{"formula": "amorphous-phase InGaZnO₄", "case": "O atom (neighbours Ga at 1.94 Å (which has 5 O), Zn at 2.14 Å (5 O), In at 2.17 Å (5 O), In at 2.49 Å (3 O); 3.24 Å from the defect) at an O vacancy with one H 2.7 Å away (charge 0; as H on metal; the missing O was bonded to 1 In, 1 Ga and 1 Zn; the metals nearest to the vacant site are In at 2.0 Å, Zn at 2.1 Å, Zn at 2.3 Å, Zn at 3.1 Å and In at 3.2 Å)", "xc": "r2SCAN", "remark": "a learned potential made the glass; the structure isn't a minimum in HSE06; it may ionize in a larger cell; this form is never the stable one in HSE06", "net s spin on the atom (in its PAW sphere) [electrons]": 0.004, "net p spin on the atom (in its PAW sphere) [electrons]": 0.031}
{"formula": "amorphous In-Ga-Zn-O (In:Ga:Zn = 3:1:1)", "case": "In atom (neighbours O at 2.09, 2.09, 2.12, 2.25, 2.37 and 2.63 Å; nearest metal Zn at 3.10 Å; 4.82 Å from the defect) at an O vacancy with one H 2.2 Å away (charge 0; as H on metal; the missing O was bonded to 2 In and 1 Ga; the metals nearest to the vacant site are In at 1.7 Å, Ga at 1.9 Å, In at 2.9 Å, Zn at 3.2 Å and In at 3.4 Å)", "xc": "LAK on r2SCAN geometries", "remark": "a learned potential made the glass; it may ionize in a larger cell; this form is never the stable one in HSE06", "net s spin on the atom (in its PAW sphere) [electrons]": 0.006, "net p spin on the atom (in its PAW sphere) [electrons]": 0.002, "net d spin on the atom (in its PAW sphere) [electrons]": 0.000}
{"formula": "amorphous In-Ga-Zn-O (In:Ga:Zn = 1:1:2)", "case": "O atom (neighbours Zn at 2.15 Å (which has 4 O), In at 2.15 Å (6 O), In at 2.17 Å (6 O), In at 2.18 Å (4 O); 3.43 Å from the defect) at an O vacancy holding one H (charge 0; as H on metal; the missing O was bonded to 3 In and 1 Zn; nearest metals Zn at 1.9 Å, In at 2.0 Å, In at 2.3 Å, In at 2.6 Å and Zn at 3.7 Å)", "xc": "HSE06 on r2SCAN geometries", "remark": "a learned potential made the glass; it may ionize in a larger cell; this form is never the stable one in HSE06", "net s spin on the atom (in its PAW sphere) [electrons]": 0.008, "net p spin on the atom (in its PAW sphere) [electrons]": 0.053}
{"formula": "non-crystalline In-Ga oxide of metal composition In:Ga = 1:1", "case": "O atom (neighbours Ga at 1.83 Å (which has 4 O), Ga at 1.86 Å (3 O), Ga at 2.07 Å (5 O); 3.28 Å from the defect) at an O vacancy holding one H (charge 0; as H on metal; the missing O was bonded to 2 In and 1 Ga; nearest metals Ga at 2.0 Å, In at 2.0 Å, In at 2.1 Å, In at 3.7 Å and Ga at 3.7 Å)", "xc": "HSE06 on r2SCAN geometries", "remark": "a learned potential made the glass; it may ionize in a larger cell; this form is never the stable one in HSE06", "net s spin on the atom (in its PAW sphere) [electrons]": 0.012, "net p spin on the atom (in its PAW sphere) [electrons]": 0.053}
{"formula": "non-crystalline Ga-Zn oxide of metal composition Ga:Zn = 5:1", "case": "O atom (neighbours Ga at 1.81 Å (which has 3 O), Ga at 1.96 Å (4 O), Zn at 2.11 Å (6 O); 2.78 Å from the defect) at an O vacancy (charge +1; the missing O was bonded to 3 Ga; nearest metals Ga at 1.5 Å, Ga at 1.7 Å, Ga at 3.0 Å, Ga at 3.2 Å and Ga at 3.6 Å)", "xc": "HSE06 on r2SCAN geometries", "remark": "a learned potential made the glass; this form is never the stable one in HSE06", "net s spin on the atom (in its PAW sphere) [electrons]": 0.005, "net p spin on the atom (in its PAW sphere) [electrons]": 0.055}
{"formula": "amorphous In-Ga-Zn-O (In:Ga:Zn = 1:3:6)", "case": "O atom (neighbours Zn at 2.00 Å (which has 4 O), Zn at 2.04 Å (5 O), In at 2.28 Å (5 O), Zn at 2.37 Å (4 O), In at 2.53 Å (5 O); 2.25 Å from the defect) at an O vacancy with one H 2.8 Å away (charge 0; as H on metal; the missing O was bonded to 2 In, 1 Ga and 1 Zn; the metals nearest to the vacant site are In at 1.2 Å, Zn at 1.9 Å, Ga at 2.5 Å, In at 3.2 Å and Zn at 3.4 Å)", "xc": "r2SCAN", "remark": "a learned potential made the glass; it may ionize in a larger cell; this form is never the stable one in HSE06", "net s spin on the atom (in its PAW sphere) [electrons]": 0.013, "net p spin on the atom (in its PAW sphere) [electrons]": 0.066}
{"formula": "amorphous In-Ga-Zn oxide (In:Ga:Zn = 1:2:1)", "case": "In atom (neighbours O at 2.11, 2.12, 2.17, 2.24 and 2.44 Å; nearest metal Ga at 3.10 Å; 2.47 Å from the defect) at an O vacancy with one H 3.4 Å away (charge 0; as H on metal; the missing O was bonded to 1 In, 2 Ga and 1 Zn; the metals nearest to the vacant site are In at 1.8 Å, Zn at 2.0 Å, Ga at 2.5 Å, Ga at 3.2 Å and Ga at 3.3 Å)", "xc": "r2SCAN", "remark": "a learned potential made the glass; this form is never the stable one in HSE06", "net s spin on the atom (in its PAW sphere) [electrons]": 0.002, "net p spin on the atom (in its PAW sphere) [electrons]": 0.001, "net d spin on the atom (in its PAW sphere) [electrons]": 0.000}
{"formula": "non-crystalline Ga-Zn oxide of metal composition Ga:Zn = 1:5", "case": "Zn atom (neighbours O at 1.87, 1.91, 1.95 and 2.31 Å; nearest metal Zn at 2.59 Å; 4.52 Å from the defect) at an O vacancy holding one H (charge 0; as H on metal; the missing O was bonded to 5 Zn; nearest metals Zn at 2.0 Å, Zn at 2.2 Å, Zn at 2.2 Å, Zn at 2.4 Å and Zn at 2.5 Å)", "xc": "HSE06 on r2SCAN geometries", "remark": "a learned potential made the glass; it may ionize in a larger cell; this form is never the stable one in HSE06", "net s spin on the atom (in its PAW sphere) [electrons]": 0.004, "net p spin on the atom (in its PAW sphere) [electrons]": 0.003, "net d spin on the atom (in its PAW sphere) [electrons]": 0.001}
{"formula": "non-crystalline In-Ga oxide of metal composition In:Ga = 1:2", "case": "In atom (neighbours O at 2.04, 2.13, 2.15 and 2.21 Å; nearest metal In at 3.14 Å; 3.73 Å from the defect) with the most spin in its sphere at an O vacancy holding one H (charge 0; as H on metal; the missing O was bonded to 4 In; nearest metals In at 2.0 Å, In at 2.3 Å, In at 2.4 Å, Ga at 3.4 Å and Ga at 3.6 Å)", "xc": "r2SCAN", "remark": "a learned potential made the glass; it may ionize in a larger cell; this form is never the stable one in HSE06", "net s spin on the atom (in its PAW sphere) [electrons]": 0.094, "net p spin on the atom (in its PAW sphere) [electrons]": 0.014, "net d spin on the atom (in its PAW sphere) [electrons]": -0.002}
{"formula": "amorphous In-Ga-Zn-O (In:Ga:Zn = 2:1:1)", "case": "In atom (neighbours O at 2.08, 2.15, 2.18, 2.18, 2.22 and 2.30 Å; nearest metal Zn at 2.93 Å; 4.99 Å from the defect) at an O vacancy holding one H (charge 0; as H on metal; the missing O was bonded to 2 In and 1 Ga; nearest metals In at 1.7 Å, Ga at 2.0 Å, In at 2.2 Å, Zn at 3.8 Å and In at 3.9 Å)", "xc": "r2SCAN", "remark": "a learned potential made the glass; it may ionize in a larger cell; this form is never the stable one in HSE06", "net s spin on the atom (in its PAW sphere) [electrons]": 0.001, "net p spin on the atom (in its PAW sphere) [electrons]": 0.000, "net d spin on the atom (in its PAW sphere) [electrons]": 0.000}
{"formula": "amorphous In-Zn oxide (In:Zn = 5:1)", "case": "In atom (neighbours O at 2.03, 2.08, 2.10, 2.13 and 2.23 Å; nearest metal In at 3.26 Å; 2.76 Å from the defect) at interstitial H (charge 0; as H on metal; nearest metals Zn at 1.8 Å, In at 2.2 Å, In at 2.8 Å, In at 3.0 Å and Zn at 3.1 Å)", "xc": "HSE06 on r2SCAN geometries", "remark": "a learned potential made the glass; the structure isn't a minimum in HSE06; this form is never the stable one in HSE06", "net s spin on the atom (in its PAW sphere) [electrons]": -0.002, "net p spin on the atom (in its PAW sphere) [electrons]": -0.002, "net d spin on the atom (in its PAW sphere) [electrons]": 0.001}